## Cs2F5NbORb (space group I4mm, tetragonal)
GGA-PBEsol results
remark: doubtful: a missing or small moment may come from starting with too little spin, or none
formation energy: -2.8 eV/atom

## TiAu2Ag6 intermetallic (space group C2/m, monoclinic)
MACE-MPA-0 (machine-learned potential) results
formation energy: 0.0 eV/atom

## ordered ZrPtS1.5Se2.5 (space group Pm, monoclinic)
r2SCAN+rVV10 results
formation energy: -1.0 eV/atom

## chromium titanium tantalum nitride (Cr2TiTaN4) (space group Cm, monoclinic)
r²SCAN results
formation energy: -1.1 eV/atom

## Fe5Sn intermetallic (space group P-3m1, trigonal)
DFT-LDA results
remark: doubtful: it includes the strain energy of another functional's geometry
formation energy: 0.1 eV/atom

## zirconium niobium gallium carbide (ZrNbGaC) (space group P-6m2, hexagonal), P-6m2 order with 0% unlike pairs
PET-OMat-S (machine-learned potential) results
formation energy: -0.7 eV/atom

## ZrFeCoGa intermetallic (space group F-43m, cubic)
PET-OMat-S (machine-learned potential) results
formation energy: -0.4 eV/atom

## strontium lead telluride (Sr4PbTe5) (space group I4/mmm, tetragonal)
SevenNet-l3i5 (machine-learned potential) results
formation energy: -1.5 eV/atom

## zirconium tin sulfide (ZrSnS4) (space group P-4m2, tetragonal)
r²SCAN results
formation energy: -1.1 eV/atom

## C2ClNO (space group P-1, triclinic)
SevenNet-0+D3(BJ) (machine-learned potential) results
remark: doubtful: it relaxed to a cell whose proportions differ from the given one's by over 8%
formation energy: -0.2 eV/atom

## HfMgO7Si2 (space group C2, monoclinic)
DFT-LDA results
remark: doubtful: it includes the strain energy of another functional's geometry
formation energy: -3.4 eV/atom

## copper zinc oxide (CuZn5O6) (space group P3m1, trigonal)
BLYP results
remark: doubtful
formation energy: -1.4 eV/atom

## BaMnSb2 (space group P4/nmm)
r²SCAN results
formation energy: -0.8 eV/atom

## ordered Cd0.5Zn0.5Se (space group Pna2_1, orthorhombic)
r²SCAN results
formation energy: -0.8 eV/atom

## CaPdSi (space group P21/c)
GGA-PBEsol results
formation energy: -0.8 eV/atom

## strontium scandium fluoride (SrScF5) (space group Immm, orthorhombic)
r²SCAN results
formation energy: -4.2 eV/atom

## Al4CdOSb4 (space group R3m, rhombohedral)
r²SCAN results
formation energy: -0.5 eV/atom

## B2F8Pd (space group C2/m, monoclinic)
r2SCAN+rVV10 results
remark: doubtful: it relaxed to a cell whose proportions differ from the given one's by over 8%
formation energy: -2.5 eV/atom

## BrLaO2Sn (space group Fmm2, orthorhombic)
MACE-MPA-0 (machine-learned potential) results
formation energy: -2.4 eV/atom

## BaCo2Pb2 (space group I4/mmm)
PET-OMat-S (machine-learned potential) results
formation energy: 0.1 eV/atom

## Cd2Pb3S3Se2 (space group R-3m)
MACE-MPA-0 (machine-learned potential) results
formation energy: -0.5 eV/atom

## WAg3 intermetallic (space group Pm-3m, cubic)
SevenNet-0 (machine-learned potential) results
formation energy: 0.7 eV/atom

## TiMn4In intermetallic (space group F-43m, cubic)
AM05 results
remark: doubtful: it includes the strain energy of another functional's geometry
formation energy: 0.4 eV/atom

## manganese iron boride (MnFeB8) (space group P2/m, monoclinic)
HSE results
formation energy: 0.0 eV/atom

## Cd2MgSSe2 (space group Imm2, orthorhombic)
LDA+SOC results
remark: doubtful: it includes the strain energy of another functional's geometry
formation energy: -0.8 eV/atom

## Hf3Pt intermetallic (space group Pm-3n, cubic)
HSE results
formation energy: -0.6 eV/atom

## sodium mercury telluride (NaHgTe) (space group C2/m, monoclinic)
HSE results
remark: doubtful: it relaxed to a cell whose proportions differ from the given one's by over 8%
formation energy: -0.6 eV/atom

## TaMoIr2Co4 intermetallic (space group Cmmm, orthorhombic)
PET-OMat-S (machine-learned potential) results
formation energy: -0.3 eV/atom

## barium germanide (BaGe2) (space group P6/mmm, hexagonal)
GGA-PBEsol results
formation energy: -0.5 eV/atom

## Ag7Au intermetallic (space group C2/m, monoclinic)
DFT-LDA results
remark: doubtful: it includes the strain energy of another functional's geometry
formation energy: 0.0 eV/atom

## A15 Zr3Au (space group Pm-3n)
r²SCAN results
formation energy: -0.4 eV/atom

## ordered Ga0.4Al0.6P0.2As0.8 (space group Imm2, orthorhombic)
r²SCAN results
formation energy: -0.6 eV/atom